Computed values

| Crystal | System | Theory | Remark | Insertion energy of the intact molecule from the gas phase to a site beside the bond in the empty glass [eV] |
|---|---|---|---|---|
| amorphous phase of TiO$_{2}$ | reaction Ti-O + CH3OH → Ti-OCH3 + H-O of one molecule with one Ti-O bond, attack at the Ti of one TiO6 unit, 1.95 Å bond taken as typical, leaving O shared by 3 Ti at 107° and 135° to this bond | r²SCAN on r²SCAN+rVV10 geometries | not checked against measurements; a learned potential made the glass; other bonds change too; the search is unsure in glasses with a metal | 3.31 |
| amorphous phase of La$_{2}$O$_{3}$ | reaction La-O + NH3 → La-NH2 + H-O of one molecule with one La-O bond, one scissile bond of 2.55 Å picked for a low-energy TS, attacked La centre bearing 6 O, departing O bearing 4 La at 89°, 94° and 122° to the scissile bond | r²SCAN on r²SCAN+rVV10 geometries | not checked against measurements; a learned potential made the glass; other bonds change too; the search is unsure in glasses with a metal | 0.16 |
| borophosphosilicate glass with three B and two P to 14 Si (modelled as Si28B6P4O75) | reaction B-O + HBr → B-Br + H-O of one molecule with one B-O bond, at one 1.35 Å bond picked as typical, with the attacked B bonded to 3 O, and the leaving O to 1 B and 1 Si at an angle of 142° to the bond | rev-vdW-DF2 on r²SCAN+rVV10 geometries | not checked against measurements; the glass is a bond-switching model | 0.00 |
| silicon-rich hydrogenated amorphous silicon nitride (SiN:H) with 13% H (modelled as Si52N56H16) | reaction Si-H + HCl → Si-Cl + H2 of one molecule with one Si-H bond, at one 1.49 Å bond picked as typical, with the attacked Si bonded to 1 H, 1 N and 2 Si, and the leaving H to 1 Si | r²SCAN+rVV10 | not checked against measurements; the glass is a bond-switching model | -0.10 |
| amorphous phase of InGaZnO$_{4}$ | reaction Zn-O + H2S → Zn-SH + H-O of one molecule with one Zn-O bond, typical Zn–O bond of 1.92 Å, with 4 O around the attacked Zn and 1 Ga, 1 Zn and 1 In on the leaving O, at angles of 110° and 113° to the bond | rev-vdW-DF2 on r²SCAN+rVV10 geometries | not checked against measurements; a learned potential made the glass; other bonds change too; the search is unsure in glasses with a metal | 3.91 |
| amorphous SiOₓ with x = 1.75 (modelled as Si40O70) | reaction Si-Si + HBr → Si-Br + H-Si of one molecule with one Si-Si bond, at one 2.32 Å bond picked for a low transition state, with the attacked Si bonded to 3 O and 1 Si, and the leaving Si to 3 O and 1 Si at angles of 104°, 114° and 115° to the bond | rev-vdW-DF2 on r²SCAN+rVV10 geometries | not checked against measurements; the glass is a bond-switching model | -0.34 |
| amorphous phase of La$_{2}$Si$_{2}$O$_{7}$ | reaction Si-O + H2 → Si-H + H-O of one molecule with one Si-O bond, one scissile bond (1.59 Å, chosen for a low TS), attacked Si center bound to 4 O, leaving-group O to 1 Si and 2 La at 94° and 114° to the scissile bond | r²SCAN on r²SCAN+rVV10 geometries | not checked against measurements; a learned potential made the glass; the search is unsure in glasses with a metal | 0.03 |
| amorphous phase of Al$_{2}$SiO$_{5}$ | reaction Al-O + HBr → Al-Br + H-O of one molecule with one Al-O bond, attack at the Al of one AlO4 unit, 1.81 Å bond taken as typical, leaving O shared by 3 Al at 110° and 115° to this bond | rev-vdW-DF2 on r²SCAN+rVV10 geometries | not checked against measurements; a learned potential made the glass; the search is unsure in glasses with a metal | 2.04 |
| Si$_{40}$O$_{40}$N$_{18}$C$_{10}$H$_{14}$ model of amorphous SiOCN with 11 at.% hydrogen | reaction Si-C + HCl → Si-Cl + H-C of one molecule with one Si-C bond, 1.98 Å bond selected for a low-energy activated complex, first shell of 3 O and 1 C for the attacked Si, 2 H and 2 Si for the leaving C, Si–C–neighbor angles 101°, 102°, 140° | r²SCAN on r²SCAN+rVV10 geometries | not checked against measurements; the glass is a bond-switching model; includes a lasting rearrangement of the glass | 0.42 |
| amorphous phase of Si$_{4}$O$_{5}$N$_{2}$ | reaction Si-N + HCl → Si-Cl + H-N of one molecule with one Si-N bond, one site selected as typical, initial bond length 1.73 Å, attacked Si linked to 2 O and 2 N, leaving-group N to 3 Si at 123° and 125° to the bond being broken | PBE0-D3(BJ) on r²SCAN+rVV10 geometries | not checked against measurements; a learned potential made the glass | 0.39 |
| amorphous phase of Na$_{2}$Si$_{2}$O$_{5}$ | reaction Na-O + NH3 → Na-NH2 + H-O of one molecule with one Na-O bond, selected Na–O bond, r = 2.2 Å, low TS and product energy, Na (attacked) bound to 3 O, O (leaving) bound to 1 Si and 2 Na at 87° and 145° to the bond | r²SCAN+rVV10 | not checked against measurements; a learned potential made the glass; other bonds change too; the search is unsure in glasses with a metal; includes a lasting rearrangement of the glass | -0.65 |
| amorphous GeS2 | reaction Ge-S + NH3 → Ge-NH2 + H-S of one molecule with one Ge-S bond, at one 2.42 Å bond picked for a low product, with the attacked Ge bonded to 2 S, and the leaving S to 2 Ge at an angle of 89° to the bond | r²SCAN+rVV10 | not checked against measurements; a learned potential made the glass; includes a lasting rearrangement of the glass | -0.59 |
| amorphous SiO2 with one OH group to six Si (modelled as Si36O75H6) | reaction Si-OH + HBr → Si-Br + H2O of one molecule with one Si-OH bond, at one 1.61 Å bond picked for a low transition state, with the attacked Si bonded to 4 O, and the leaving O to 1 H and 1 Si at an angle of 125° to the bond | r²SCAN+rVV10 | not checked against measurements; the glass is a bond-switching model | -0.19 |
| amorphous MgSiO3 | reaction Mg-O + NH3 → Mg-NH2 + H-O of one molecule with one Mg-O bond, at one 1.91 Å bond picked for a low transition state, with the attacked Mg bonded to 5 O, and the leaving O to 1 Si and 2 Mg at angles of 88° and 170° to the bond | r²SCAN on r²SCAN+rVV10 geometries | not checked against measurements; a learned potential made the glass; other bonds change too; the search is unsure in glasses with a metal | -0.94 |
| phosphosilicate glass with one P to eight Si (modelled as Si32P4O74) | reaction P=O + H2 → P(H)-OH of one molecule with one P=O bond, at one 1.45 Å bond picked as typical, with the attacked P bonded to O at 1.45, O at 1.57, O at 1.57 and O at 1.58 Å, and the double bond's O to 1 P | PBE0-D3(BJ) on r²SCAN+rVV10 geometries | not checked against measurements; the glass is a bond-switching model | -0.14 |
| amorphous Si$_{46}$N$_{32}$C$_{26}$H$_{28}$ (SiCN:H, [H] = 21 at.%) | reaction Si-N + HCl → Si-Cl + H-N of one molecule with one Si-N bond, reaction at one 1.79 Å bond selected for a low product state, where the attacked Si has 1 H and 3 N ligands and the departing N binds 3 Si at 89° and 120° to that bond | rev-vdW-DF2 on r²SCAN+rVV10 geometries | not checked against measurements; the glass is a bond-switching model; this glass's gap and easiest reactions may be those of defects | -0.59 |
| amorphous phase of As$_{2}$Se$_{3}$ | reaction As-As + HF → As-F + H-As of one molecule with one As-As bond, reacting bond 2.55 Å long, chosen for a low transition-state energy, attacked atom As bonded to 2 Se and 1 As, leaving atom As bonded to 2 Se and 1 As, angles 101° and 103° to the bond | rev-vdW-DF2 on r²SCAN+rVV10 geometries | not checked against measurements; a learned potential made the glass | -0.40 |
| organosilica glass (SiCOH) with equimolar CH3 and Si (model composition Si$_{22}$C$_{22}$O$_{33}$H$_{66}$) | reaction Si-O + CH3OH → Si-OCH3 + H-O of one molecule with one Si-O bond, scission of a representative 1.63 Å bond, with 3 O and 1 C around the attacked silicon and 2 Si subtending 148° at the leaving oxygen | r²SCAN on r²SCAN+rVV10 geometries | not checked against measurements; the glass is a bond-switching model | -0.03 |
| amorphous phase of LaAlO$_{3}$ | reaction Al-O + H2 → Al-H + H-O of one molecule with one Al-O bond, attack at Al with 4 O nearest neighbors, breaking a typical 1.78 Å bond to O, which has 2 Al and 1 La neighbors and bond angles of 114° and 122° with that bond | PBE0-D3(BJ) on r²SCAN+rVV10 geometries | not checked against measurements; a learned potential made the glass; the search is unsure in glasses with a metal | 0.10 |
| borosilicate glass with four B to 15 Si (modelled as Si30B8O72) | reaction B-O + H2 → B-H + H-O of one molecule with one B-O bond, at one 1.37 Å bond picked as typical, with the attacked B bonded to 3 O, and the leaving O to 1 B and 1 Si at an angle of 118° to the bond | PBE0-D3(BJ) on r²SCAN+rVV10 geometries | not checked against measurements; the glass is a bond-switching model | 0.54 |
| amorphous phase of Ta$_{3}$N$_{5}$ | reaction Ta-N + H2S → Ta-SH + H-N of one molecule with one Ta-N bond, for one 2.09 Å Ta–N linkage taken as typical, its attacked Ta having 5 bonds to N and its outgoing N bridging 4 Ta at 97°, 99° and 148° to the linkage | r²SCAN on r²SCAN+rVV10 geometries | not checked against measurements; a learned potential made the glass; other bonds change too; the search is unsure in glasses with a metal | 2.04 |
| amorphous SiOₓ with x = 1.5 (modelled as Si44O66) | reaction Si-O + NH3 → Si-NH2 + H-O of one molecule with one Si-O bond, at one 1.64 Å bond picked for a low transition state, with the attacked Si bonded to 3 O and 1 Si, and the leaving O to 2 Si at an angle of 141° to the bond | r²SCAN+rVV10 | not checked against measurements; the glass is a bond-switching model | -0.52 |
| amorphous phase of In$_{2}$O$_{3}$ | reaction In-O + NH3 → In-NH2 + H-O of one molecule with one In-O bond, one 2.15 Å In–O bond selected for low product energy, attacked In with 6 O neighbours, leaving O with 4 In neighbours at 95°, 103° and 124° to the bond | rev-vdW-DF2 on r²SCAN+rVV10 geometries | not checked against measurements; a learned potential made the glass; the search is unsure in glasses with a metal | 1.16 |
| amorphous phase of ZrSiO$_{4}$ | reaction Si-O + NH3 → Si-NH2 + H-O of one molecule with one Si-O bond, one scissile bond (1.67 Å, chosen for a low TS), attacked Si center bound to 4 O, leaving-group O to 1 Si and 2 Zr at 98° and 105° to the scissile bond | PBE0-D3(BJ) on r²SCAN+rVV10 geometries | not checked against measurements; a learned potential made the glass; other bonds change too; the search is unsure in glasses with a metal | -1.07 |